Calculated properties

| Crystal | Space group | System | Functional | Remark | Result |
|---|---|---|---|---|---|
| amorphous phase of HfO₂ | - | reaction Hf-O + HCl → Hf-Cl + H-O of one molecule with one Hf-O bond, at one 2.21 Å bond picked for a low transition state, with the attacked Hf bonded to 7 O, and the leaving O to 3 Hf at angles of 93° and 122° to the bond | r2SCAN+rVV10 | this method missed its lab check on reaction energies; a learned potential made the glass; other bonds change too; the search is unsure in glasses with a metal; the molecule falls apart with no barrier; the attacked bond doesn't fully break; includes a lasting rearrangement of the glass | net reaction energy E_rxn (reference: molecule in vacuum and empty glass matrix, negative values favorable) 0.64 eV |
| CH₂CH(ads) → CH₂(ads) + CH(ads) on NbSi₂(101̄2) with Si termination | - | - | harmonic transition-state theory on RPBE//rev-vdW-DF2 | the barrier may be far too high, as the path may not begin at the reactant's lowest pose | log10(kf/s⁻¹) at 200 °C 4.0; log10(kf/s⁻¹) at 300 °C 5.6; log10(kf/s⁻¹) at 400 °C 6.7; log10 of the site-normalized backward rate constant in s⁻¹ at unit coverages, 300 °C 4.0 |
| the gas-phase reaction ZrCl3I → ZrCl3 + I | - | - | a collision-limit estimate on CCSD(T)//PBE0-D3(BJ) | not checked against measurements | log₁₀ of the upper-bound high-pressure-limit rate coefficient in s⁻¹ at 200 °C -19.6; log₁₀ of the upper-bound high-pressure-limit rate coefficient in s⁻¹ at 300 °C -13.3; log₁₀ of the upper-bound high-pressure-limit rate coefficient in s⁻¹ at 400 °C -8.9 |
| interstitial H in amorphous InGaZnO4 of low density (5.24 g/cm³) | - | 168-atom sample no. 5 | r2SCAN + transition-state theory | a learned potential made the glass; the activation energy is too high, to judge by measurements | base-10 logarithm of the defect diffusivity in cm²/s at 100 °C, Fermi energy at the conduction band edge, with trapping at charge -1 -15.2; base-10 logarithm of the defect diffusivity in cm²/s at 200 °C, Fermi energy at the conduction band edge, with trapping at charge -1 -12.4; base-10 logarithm of the defect diffusivity in cm²/s at 300 °C, Fermi energy at the conduction band edge, with trapping at charge -1 -10.6; base-10 logarithm of the defect diffusivity in cm²/s at 400 °C, Fermi energy at the conduction band edge, with trapping at charge -1 -9.4 |
| Co₂P | Pnma | - | optB88-vdW//rev-vdW-DF2 | a lower electronic state may exist; only collinear orders in a small cell were searched | net magnetisation per formula unit 0.25 μ_B; largest atom-resolved magnetic moment 0.15 μ_B |
| gaseous WOF4(AsH3) | - | name: (arsine)tetrafluorooxotungsten | binary-encounter-Bethe (BEB) theory on Hartree-Fock orbitals with an ωB97M-V threshold | not checked against measurements; Hartree-Fock's electronic state may differ from DFT's | electron-impact ionisation rate coefficient for Maxwellian electrons at kT = 2 eV 8e-17 m³/s; electron-impact ionisation rate coefficient for Maxwellian electrons at kT = 3 eV 9.1e-16 m³/s; electron-impact ionisation rate coefficient for Maxwellian electrons at kT = 5 eV 8.3e-15 m³/s; electron-impact ionisation rate coefficient for Maxwellian electrons at kT = 10 eV 5.8e-14 m³/s |
| bixbyite In₂O₃ | - | strontium-on-indium substitution, on the 8a site with 6 O neighbours at a mean 2.18 Å, in the growth that favours it most, with chemical potentials relative to the elements of -5.3 eV for Sr and -2.98 eV for In | r2SCAN with HSE06 band edges + a polaron self-interaction correction | not checked against measurements | E_form at the VBM (q = 0) 2.70 eV |
| pristine (001) facet of C54-type TiSi₂ | - | F atom (bonded to C; F-C 1.35 Å; one of 3 alike) of intact adsorbed hexafluoroacetylacetone (enol), coverage 0.64 per nm² | r2SCAN+rVV10 | the thin slab distorts; the surface is metastable, as it has a lower form | height h above the top non-H atom of the adsorbate-free slab 3.1 angstrom |
| (2×1)-reconstructed Si(100) surface with each dimer atom capped by a single H | - | etch step (*O)2(*SiH)SiH + F2(g) → (*O)(*SiH)SiHF + *OF (F2 breaking the Si-O back bond; O inserted in two of its back bonds), 1.18 nm² cell | r2SCAN+rVV10 | - | Δμ per cell along the outward normal (final minus initial surface, any gaseous product removed) -0.14 e Å |
| a free-standing (001) film of 6 cation layers cut from polar orthorhombic (Pca21) Hf0.5Zr0.5O2 | - | polar axis c, Hf and Zr in alternate planes, at +3% biaxial strain, with 1 × (OH⁻ added on the positive face and H⁺ added on the negative face) per 28 Å² cell | r2SCAN+rVV10 | not checked against measurements | relaxation of the metal-layer spacing d_1,2 compared with the bulk crystal (first layer on the positive side of the polarization) -5.6 %; relaxation of the metal-layer spacing d_2,3 compared with the bulk crystal (first layer on the positive side of the polarization) -1.4 %; relaxation of the metal-layer spacing d_3,4 compared with the bulk crystal (first layer on the positive side of the polarization) -1.3 %; relaxation of the metal-layer spacing d_4,5 compared with the bulk crystal (first layer on the positive side of the polarization) 1.8 %; relaxation of the metal-layer spacing d_5,6 compared with the bulk crystal (first layer on the positive side of the polarization) -2.6 % |
| NiAs-type NiBi | - | - | PBEsol + Boltzmann transport | the same calculation in r2SCAN missed its lab check | a-axis phonon-limited resistivity at 373 K 10.7 μΩ·cm; phonon-limited electrical resistivity along c at 373 K 15.5 μΩ·cm; direction-averaged phonon-limited resistivity at 373 K 12.0 μΩ·cm |
| gas-phase dissociative ionization e⁻ + GaCl3(SMe2) → GaCl2(SMe2) + Cl⁺ + 2 e⁻ | - | - | B2GP-PLYP-D3(BJ)//ωB97X-D3(BJ) | not checked against measurements | reaction threshold energy from thermochemistry at 0 K 17.30 eV |
| Si(OH)F₂-OSiH₃ cluster model of SiO₂ at the second transition state of Si–O cleavage by F⁻(aq) | - | 6 further explicit waters, etchant at 1 mol/L, associative path; at this point: Si-O forms | ωB97M-V/SMD//B3LYP-D4 | - | Si–O(leaving group) Wiberg bond index 0.65; net atomic charge of the silicon centre from intrinsic atomic orbitals 1.97 e; leaving O atom charge (IAO) -1.03 e; Wiberg bond order of the Si–O bond being formed 0.09 |
| N on Si's site near the interface of pseudomorphic Si0.75Ge0.25 on Si(001) | - | 3.7 Å into the Si from interface 1 | HSE06 | one site in one model; shallow levels aren't counted | most stable defect charge state with the Fermi energy at the valence-band maximum of Si₀.₇₅Ge₀.₂₅ 1 e; q(EF = E_CBM), Si₀.₇₅Ge₀.₂₅ -1 e |
| shorted parallel-plate capacitor made of (0001)-oriented WZ ZnO and (111)-oriented, silicon-terminated NiSi₂ electrodes | - | 8 cation planes thick, fluorite-type NiSi2 strained to fit the film, abrupt single-domain model | r2SCAN+rVV10 | not checked against measurements | strain normal to the interface at the film's mid-thickness, taking bulk with the same in-plane lattice as zero 0.2 %; average out-of-plane polar off-centering of cations relative to anions in the bulk 0.63 angstrom |
| CuInP2S6-type monolayer of CuInP2Se6 at the transition state of uniform reversal with its dipole like the polar form's | - | the polar form is taken with its dipole pointing up, in an applied vertical field D/ε0, positive upward, atoms held fixed | PBEsol | not checked against measurements | energy relative to its polar form at -2 V/nm 53.32 meV per 10-atom cell; energy relative to its polar form at -1 V/nm 57.99 meV per 10-atom cell; energy relative to its polar form at -0.4 V/nm 60.86 meV per 10-atom cell; energy relative to its polar form at 0 V/nm 62.80 meV per 10-atom cell; energy relative to its polar form at 0.4 V/nm 64.76 meV per 10-atom cell; energy relative to its polar form at 1 V/nm 67.75 meV per 10-atom cell |